Relaxed structures from a DFT study of C on N's site next to Ge on Al's site in AlN (P63mc)

They can include metastable forms, forms that only their symmetry keeps from distorting, and reference structures, such as a clean host or a free molecule. Many lattices were held, and may come from another functional. Learned potentials proposed many of the starting structures, and made any amorphous part.

A supercell with the defect (79 Al, 1 C, 1 Ge and 79 N atoms, charge -2), relaxed in r2SCAN:
160
Lattice="-12.4285 0 0 6.2142 -5.3817 9.9579 -1.5536 13.4542 0" pbc="T T T"
Al -12.416 1.825 0.038
Al -6.217 1.797 0.002
Al -3.118 1.822 0.041
Al -1.548 4.484 0.006
Al -3.101 7.168 0.007
Al -4.688 9.82 0.042
Al -1.538 9.843 0.035
Al -12.414 12.554 0.032
Al -9.334 12.558 0.008
Al -6.263 12.555 0.048
N -1.56 -0.897 1.839
N -7.77 4.453 1.842
N -9.289 7.19 1.818
N -10.863 -0.885 1.926
N -7.773 -0.9 1.908
N -4.689 -0.882 1.94
N -9.317 1.793 1.898
N -6.221 1.796 1.902
N -3.125 1.813 1.934
N 0.022 1.815 1.932
N -10.858 4.491 1.877
N -4.662 4.489 1.9
N -1.543 4.488 1.908
N -6.192 7.177 1.85
N -3.096 7.161 1.907
N 0.015 7.176 1.877
N -4.661 9.832 1.934
N -1.554 9.842 1.927
N -10.9 9.875 1.853
N -7.749 9.875 1.859
Al -1.55 0.883 2.44
Al -7.749 6.261 2.395
Al -9.324 8.986 2.405
Al -4.653 11.662 2.435
Al -1.574 11.666 2.441
Al -10.866 0.902 2.504
Al -7.77 0.894 2.493
Al -4.669 0.904 2.506
Al -9.32 3.593 2.489
Al -6.221 3.593 2.487
Al -3.102 3.603 2.503
Al 0.026 3.611 2.509
Al -10.825 6.304 2.512
Al -4.664 6.284 2.498
Al -1.525 6.287 2.503
Al -6.227 8.955 2.487
Al -3.104 8.955 2.507
Al 0.008 8.958 2.502
Al -10.878 11.65 2.498
Al -7.777 11.646 2.508
N -7.611 6.173 4.215
N -9.333 9.135 4.233
N -9.33 -1.781 4.395
N -6.208 -1.795 4.404
N -3.108 -1.798 4.365
N -0.007 -1.787 4.368
N -7.762 0.885 4.392
N -4.656 0.9 4.4
N -1.551 0.899 4.366
N 1.561 0.899 4.4
N -9.301 3.556 4.387
N -6.197 3.567 4.386
N -3.094 3.606 4.399
N 0.019 3.597 4.406
N -4.644 6.29 4.396
N -1.536 6.298 4.401
C 1.678 6.347 4.443
N -6.227 8.961 4.386
N -3.109 8.969 4.403
N -0.013 8.996 4.399
Al -1.558 -0.898 4.946
Al -7.766 -0.909 4.981
Al -4.656 -0.903 4.96
Al 1.545 -0.898 4.965
Al -9.312 1.788 4.985
Al -6.212 1.787 4.977
Al -3.097 1.801 4.958
Al 0.003 1.8 4.96
Al -7.76 4.48 4.952
Al -4.66 4.496 4.973
Al -1.528 4.506 4.983
Al 1.596 4.517 5.012
Al -6.24 7.164 4.985
Al -3.096 7.177 4.984
Al 0.051 7.191 5.015
Al -7.79 9.843 4.991
Al -4.674 9.861 4.96
Al -1.556 9.876 4.972
Al 1.555 9.868 4.964
Ge -9.137 7.264 5.07
N -6.226 -3.587 6.898
N -3.118 -3.596 6.868
N 0 -3.588 6.88
N 3.119 -3.601 6.877
N -7.769 -0.899 6.883
N -4.661 -0.898 6.863
N -1.557 -0.907 6.855
N 1.555 -0.903 6.869
N -6.22 1.795 6.872
N -3.104 1.795 6.861
N -0.002 1.78 6.863
N 3.114 1.794 6.884
N -7.78 4.505 6.863
N -4.668 4.488 6.873
N -1.553 4.489 6.883
N 1.547 4.458 6.926
N -6.223 7.167 6.892
N -3.118 7.177 6.881
N -0.029 7.181 6.931
Al -3.113 -1.802 7.445
Al -4.661 0.897 7.444
Al -1.553 0.887 7.44
Al -3.111 3.593 7.448
Al -6.213 -1.796 7.471
Al 0.001 -1.797 7.453
Al 3.109 -1.805 7.467
Al -7.767 0.894 7.471
Al 1.558 0.893 7.454
Al -6.23 3.597 7.454
Al -0.003 3.572 7.465
Al 3.108 3.597 7.486
Al -7.789 6.293 7.54
Al -4.672 6.284 7.47
Al -1.57 6.287 7.481
Al -6.231 8.96 7.474
Al -3.112 8.97 7.462
Al 0.007 8.965 7.486
Al 1.482 6.239 7.59
Al 3.107 8.963 7.561
N 3.036 7.148 7.725
N -3.111 -1.803 9.339
N -4.654 0.896 9.335
N -1.55 0.879 9.333
N -6.216 3.567 9.346
N -3.113 3.596 9.34
N -4.664 -4.483 9.38
N -1.556 -4.481 9.368
N 1.553 -4.479 9.392
N -6.201 -1.771 9.369
N 0.005 -1.796 9.351
N 3.099 -1.775 9.371
N 1.56 0.894 9.352
N 4.665 0.893 9.367
N -0.019 3.557 9.354
N 3.109 3.58 9.389
N -4.654 6.287 9.364
N -1.589 6.284 9.374
N 4.661 -4.364 9.478
N -7.676 6.218 9.463
N 1.411 6.195 9.509
Al 3.079 7.162 9.722
Al -4.649 -0.886 9.949
Al -1.559 -0.915 9.922
Al -6.202 1.786 9.949
Al -3.102 1.797 9.91
Al 0 1.781 9.929
Al -4.678 4.488 9.928
Al -1.551 4.487 9.934
Al -3.111 -3.587 9.957
Al 1.55 -0.89 9.956
